| Formula | Symmetry | System | Functional | Remark | Result |
|---|---|---|---|---|---|
| low-density a-InGaZnO₄ model with ρ = 5.53 g·cm⁻³ | - | O atom (neighbours Ga at 1.88 Å (which has 4 O), Zn at 1.91 Å (5 O), In at 2.06 Å (5 O); 2.45 Å from the defect) at an O vacancy holding one H (charge -1; as H on metal; the missing O was bonded to 1 In, 1 Ga and 2 Zn; nearest metals Zn at 1.9 Å, Ga at 1.9 Å, In at 2.3 Å, Zn at 2.4 Å and Ga at 3.5 Å) | r²SCAN ΔSCF | not checked against measurements; a learned potential made the glass; it may ionize in a larger cell; metals trap two of the electrons, and in HSE06 such forms are almost never as stable as charge +1; without the cell's charged background, about 0.2 eV higher per unit of positive charge | ΔBE(O 1s) relative to the O mean in the defect-free film -0.47 eV |
| non-crystalline HfO₂ layer over a non-crystalline InGaZn₄O₇ underlayer | - | O atom (bonded to 1 H at 0.97 Å, 1 Zn at 1.98 Å and 1 Hf at 2.24 Å; bonded to the added H; 1.2 Å into the amorphous InGaZn4O7 from the interface) at an O vacancy with added NH (charge +4; 0.4 Å into the amorphous InGaZn4O7 from the interface) in a stack | HSE06 ΔSCF | atoms' shifts narrowly missed their lab check; one small model of the interface; includes a wider rearrangement of the stack; atoms move off their sites; the passivant doesn't stay bonded at the defect | E_B − ⟨E_B⟩ for O 1s (average taken inside the amorphous InGaZn₄O₇ without the defect) 2.34 eV |
| Si₃N₄ (amorphous, 4.3 NH₂ + 4.3 NH per nm²) | - | O atom (bonded to O, and to Si of the surface) of intact adsorbed O3, at a coverage of 0.86/nm² | PBEsol ΔSCF on r²SCAN+rVV10 geometries | not checked against measurements; one small patch, and a learned potential made the glass; the surface is metastable, as it has a lower form; at best metastable, as a reacted form is lower; less sure, as electrons probably drifted into a level that the hole pulls down | ΔE_B(O 1s) relative to O-bound O in O₃ gas -5.14 eV |
| HfZrO4 | Pc | Ga on Hf's site, polar orthorhombic phase, Hf and Zr in alternate (001) planes, charge -1, atom: O with 1 Hf at 2.03 Å and 2 Zr at 2.03 to 2.14 Å, 2.7 Å from the defect | PBEsol ΔSCF on r²SCAN geometries | such values missed their lab check | O 1s XPS chemical shift vs. the equivalent site in the defect-free crystal -0.61 eV; O 1s core-level shift with respect to the site-averaged pristine bulk value -0.38 eV |
| hydroxylated wurtzite ZnO(0001), with 5.6 bridging OH per nm² | - | O atom (bonded to Mo, and to Zn of the surface) of intact adsorbed MoO2Cl2, coverage 0.92 per nm² | r²SCAN ΔSCF on r²SCAN+rVV10 geometries | not checked against measurements; the slab has an unscreened polarization field; partly dissociated, with a bond stretched by over 18%; a bond of the surface opens | O 1s BE shift (reference: O attached to Mo in MoO₂Cl₂ vapor) -4.49 eV; O 1s initial-state shift vs. Mo-bound O in MoO₂Cl₂(g) -3.01 eV; core-hole screening part of the O 1s CLS relative to O bonded to Mo in an isolated MoO₂Cl₂ molecule -1.48 eV |
| low-cristobalite SiO₂ (101) facet terminated by single silanols at 4.9/nm² | - | O atom (in C3H7Cl3MoO; bonded to C and Mo) of the adsorbed product of the step O-MoCl4* + iPrOH → O-MoCl3(OiPr)* + HCl (earlier: MoCl5 binds at O-H and loses Cl as HCl), at a coverage of 0.61/nm² | PBEsol ΔSCF on r²SCAN+rVV10 geometries | not checked against measurements; the product may have lower forms | core-level O 1s binding-energy shift (relative to O bonded to H and C in gaseous iPrOH) -0.67 eV |
| HfO₂/SiO₂ on strained Si₀.₇₅Ge₀.₂₅(001) with the in-plane lattice constant of Si | - | O atom (bonded to 2 Si at 1.59 to 1.67 Å with an angle of 138°; 3.4 Å from the defect's centre; 0.8 Å into the amorphous SiO2 from the Si0.75Ge0.25/SiO2 interface at the channel's lower face) at a Si dangling bond (backed by two Ge and one Si) (charge -1; 0.3 Å into the Si0.75Ge0.25 from the Si0.75Ge0.25/SiO2 interface at the channel's lower face) in a stack | HSE06 ΔSCF | atoms' shifts narrowly missed their lab check; one small model of the interface; the alloy is an ordered stand-in | O 1s binding energy shift with respect to the average peak position within the amorphous SiO₂ on top of the channel without the defect -1.24 eV |
| hydroxylated (0001) surface of α-Al₂O₃ with a bridging OH density of 15.3 nm⁻² | - | O atom (in C2H6AlO3; bonded to H, O and Al; donating an H bond to O) of the adsorbed product of the step O-AlMe2* + O3 → O-AlMe(CH2-OOOH)* (earlier: AlMe3 monomer binds at O-H and loses Me as CH4), at a coverage of 0.73/nm² | r²SCAN ΔSCF on r²SCAN+rVV10 geometries | not checked against measurements; the product may have lower forms | ΔE_B(O 1s) relative to O-bound O in O₃ gas -4.13 eV; initial-state component of the O 1s binding-energy shift with respect to O bonded to one other O in the free O₃ molecule -2.09 eV; final-state term of the O 1s CLS (ref. O bound to O in gas-phase O₃) -2.04 eV |
| (110)-oriented GaAs whose outermost Ga atoms each carry one OH and whose outermost As atoms each carry one H | - | O atom (in ClMoO2; bonded to Mo; one of 2 alike) of the adsorbed product of the step O-H* + MoO2Cl2 → O-MoO2Cl* + HCl, at a coverage of 0.74/nm² | r²SCAN ΔSCF on r²SCAN+rVV10 geometries | not checked against measurements; the surface is metastable, as it has a lower form; the product may have lower forms; less sure, as electrons probably drifted into a level that the hole pulls down | O 1s BE shift (reference: O attached to Mo in MoO₂Cl₂ vapor) -2.67 eV; core-hole screening part of the O 1s CLS relative to O bonded to Mo in an isolated MoO₂Cl₂ molecule -1.65 eV |
| amorphous phase of In-Ga-Zn-O with 2:1:2 cation stoichiometry | - | O atom (of a hydroxyl; neighbours Ga at 1.90 Å (which has 4 O), Zn at 2.06 Å (4 O), Zn at 2.24 Å (5 O); H at 1.008 Å; 1.01 Å from the defect) at interstitial H (charge -1; as a hydroxyl; nearest metals Zn at 2.3 Å, Ga at 2.5 Å, Ga at 2.5 Å, Zn at 2.6 Å and Zn at 2.8 Å) | HSE06 ΔSCF on r²SCAN geometries | a learned potential made the glass; metals trap two of the electrons, and in HSE06 such forms are almost never as stable as charge +1; without the cell's charged background, about 0.2 eV higher per unit of positive charge | ΔBE(O 1s) relative to the O mean in the defect-free film 1.35 eV |
| c-indium oxide | - | In-site W complexed with O-site N, charge +2, on the In site with 6 O at 2.13 to 2.23 Å, atom: O with 1 W at 1.91 Å and 3 In at 2.29 to 2.42 Å, 1.9 Å from the defect | r²SCAN ΔSCF | such values missed their lab check | O 1s XPS chemical shift relative to the defect-free host 1.44 eV; O 1s BE shift due to initial-state effects, relative to the perfect lattice 1.56 eV; final-state relaxation contribution to the O 1s BE shift from the perfect-lattice value -0.12 eV |
| bare RuAl(110) surface | - | O atom (bonded to Al and 2 Ru of the surface; one of 3 alike) of reacted O3 (split into 3 × O (on Al and Ru)), at a coverage of 1.00/nm² | r²SCAN ΔSCF on r²SCAN+rVV10 geometries | not checked against measurements; other products may be lower | O 1s BE shift vs. O bound to O in O₃(g), with the adsorbate-free surface's work function added -7.33 eV; initial-state component of the O 1s binding-energy shift with respect to O bonded to one other O in the free O₃ molecule (vacuum-referenced by adding the adsorbate-free surface's work function) -2.60 eV; final-state contribution ΔE_final to the O 1s BE shift from O bonded to a neighboring O in gaseous O₃ (vacuum-referenced by adding the adsorbate-free surface's work function) -4.73 eV |
| hydroxylated (1̄11) face of monoclinic-phase HfO₂ bearing 2.3 terminal and 2.3 bridging OH groups per square nanometer | - | O atom (bonded to C, and to Hf of the surface; O-C 1.17 Å, O-surface Hf 2.52 Å; one of 2 alike) of intact adsorbed Mo(CO)6, at a coverage of 0.76/nm² | PBEsol ΔSCF on r²SCAN+rVV10 geometries | not checked against measurements; a bond of the surface opens | core-level O 1s binding-energy shift (relative to O bonded to C in gaseous hexacarbonylmolybdenum) -1.62 eV |
| alpha-SnO | P4/nmm | vacancy of O next to a vacancy of Sn, charge 0, atom: O with 3 Sn at 2.09 to 2.13 Å, 2.5 Å from the defect | PBEsol ΔSCF on r²SCAN geometries | such values missed their lab check | O 1s XPS chemical shift relative to the defect-free host -0.36 eV |
| clean cubic TaN(100) in a distorted geometry | - | O atom (bonded to 2 H, and to Ta of the surface) of intact adsorbed H2O, at a coverage of 0.65/nm² | PBEsol ΔSCF on r²SCAN+rVV10 geometries | not checked against measurements; the thin slab distorts; the surface is metastable, as it has a lower form; the slab is probably too thin, so it may be 0.4 eV off; at best metastable, as a reacted form is lower | O 1s binding energy shift relative to O bonded to 2 H in gas-phase H₂O, with the work function of the adsorbate-free surface added -1.97 eV |
| Si₀.₅Ge₀.₅(100) surface with OH bound to the Si atom and H to the Ge atom of each dimer, on alternating sides of the row | - | O atom (in C2H4O2; bonded to H and C; accepting an H bond from O) of reacted acetic acid (inserted into a surface Ge-Si bond), at a coverage of 0.82/nm² | r²SCAN ΔSCF on r²SCAN+rVV10 geometries | not checked against measurements; one random arrangement of the alloy; other products may be lower | ΔE_B(O 1s) referenced to gas-phase AcOH (O bonded to H and C) -2.55 eV; initial-state part of the O 1s shift (relative to O bonded to H and C in gaseous AcOH) -0.34 eV; final-state (screening) part of the O 1s shift (relative to O bonded to H and C in gaseous AcOH) -2.21 eV |
| (111) face of TiN with a full O adlayer, one-third H-capped, occupying the positions of the missing next N layer | - | O atom (bonded to 3 Ti of the surface) of adsorbed atomic O, at a coverage of 1.08/nm² | r²SCAN ΔSCF on r²SCAN+rVV10 geometries | not checked against measurements; an idealized termination; a bond of the surface opens | O 1s binding energy shift relative to O bonded to 2 H in gas-phase H₂O, with the work function of the adsorbate-free surface added -5.70 eV; oxygen 1s chemical shift (initial-state part, relative to oxygen bonded to 2 H in H₂O vapour, after adding the work function of the surface without adsorbates) -0.33 eV; relaxation contribution to the O 1s chemical shift relative to O bonded to 2 H in the free H₂O molecule, after addition of the adsorbate-free substrate's work function -5.37 eV |
| a-HfO₂ on monolayer WSe₂ | - | O atom (bonded to 2 Hf at 1.94 to 1.98 Å with an angle of 109°; 3.0 Å from the defect's centre; 1.2 Å into the amorphous HfO2 from the interface) at an O dangling bond (backed by one Hf) with F in place of the O (charge 0; 1.3 Å into the amorphous HfO2 from the interface) in a stack | r²SCAN ΔSCF on HSE06+D3(BJ) geometries | atoms' shifts narrowly missed their lab check; one small model of the interface | E_B − ⟨E_B⟩ for O 1s (average taken inside the amorphous HfO₂ without the defect) -0.86 eV |
| amorphous In-Ga-Zn oxide (In:Ga:Zn = 2:1:1) | - | O atom (of those within 4 Å) whose 1s level changes most at an O vacancy (charge 0) | LAK ΔSCF on r²SCAN geometries | not checked against measurements; a learned potential made the glass; some sites may ionize in a larger cell; some sites include a lasting rearrangement of the glass | mean O 1s core-level binding-energy shift over 27 sites (relative to the O mean in the defect-free film) -0.09 eV; lowest of 27 site-resolved oxygen 1s binding-energy shifts, with the oxygen mean in the defect-free film taken as zero -0.75 eV; maximum ΔE_B(O 1s) over 27 sites, referenced to the mean for O in the defect-free film 0.46 eV; 1σ scatter in ΔE_B(O 1s) over 27 sites 0.34 eV; ΔE_B(O 1s) averaged over the 4 sites with a first coordination shell of 2 In and 1 Ga, measured from the mean O value in the film without defects -0.12 eV; ΔE_B(O 1s) relative to the O average in the defect-free film (mean of the 5 sites coordinated to 2 In, 1 Ga and 1 Zn) 0.07 eV |
| monoclinic HfO2(010) between TiN(001) electrodes with 3.7 more O per nm² | - | O atom (bonded to 3 Hf at 2.00 to 2.13 Å; 2.8 Å from the defect's centre; 4.2 Å into the monoclinic HfO2(010) from the electrode's outer plane) at F on O's site (2.0 Å into the monoclinic HfO2(010) from the electrode's outer plane) in a stack | LAK ΔSCF on r²SCAN geometries | atoms' shifts narrowly missed their lab check; one small model of the interface | O 1s binding energy shift with respect to the same atom without the defect 0.20 eV |
| amorphous HfO2 on amorphous SiO2 (model 2) | - | O atom (bonded to 4 Hf at 2.11 to 2.39 Å; 2.6 Å into the amorphous HfO2 from the interface) in a stack | r²SCAN ΔSCF on HSE06 geometries | atoms' shifts narrowly missed their lab check; one small model of the interface | O 1s chemical shift from the average binding energy in the bulk-like region of the amorphous HfO₂ 0.08 eV |
| amorphous phase of In-Ga-Zn-O with 3:1:1 cation stoichiometry | - | O atom (neighbours Ga at 1.91 Å (which has 4 O), In at 2.16 Å (5 O), In at 2.18 Å (6 O), In at 2.33 Å (6 O); 2.5 Å from the defect) at an O vacancy (charge 0; the missing O was bonded to 3 In and 1 Ga; nearest metals In at 2.1 Å, In at 2.1 Å, Ga at 2.2 Å, In at 2.4 Å and In at 2.6 Å) | HSE06 ΔSCF on r²SCAN geometries | not checked against measurements; a learned potential made the glass; it may ionize in a larger cell | ΔBE(O 1s) relative to the O mean in the defect-free film 0.30 eV |
| amorphous In-Ga-Zn oxide (In:Ga:Zn = 5:1:3) | - | O atom (neighbours Ga at 1.83 Å (which has 4 O), Zn at 1.95 Å (4 O), Zn at 2.03 Å (5 O), In at 2.19 Å (5 O); 3.55 Å from the defect) at interstitial H (charge -1; as H on metal; nearest metals Zn at 1.7 Å, In at 1.9 Å, In at 2.9 Å, Zn at 3.1 Å and In at 3.5 Å) | r²SCAN ΔSCF | not checked against measurements; a learned potential made the glass; usually not the lowest form at this charge; includes a lasting rearrangement of the glass; without the cell's charged background, about 0.2 eV higher per unit of positive charge | ΔBE(O 1s) relative to the O mean in the defect-free film 0.43 eV |
| SiO2 on Si(001) under 1.5% biaxial tension | - | O atom (bonded to 2 Si at 1.63 to 1.65 Å with an angle of 132°; 3.1 Å from the defect's centre; 1.4 Å into the amorphous SiO2 from the interface) at a Si dangling bond (backed by three Si, a centre of the Pb family) (charge 0; spin moment 1 μB; 0.9 Å into the Si from the interface) in a stack | r²SCAN ΔSCF on HSE06 geometries | atoms' shifts narrowly missed their lab check; one small model of the interface; the mean of any spin-split line | O 1s binding energy shift with respect to the same atom without the defect -0.03 eV |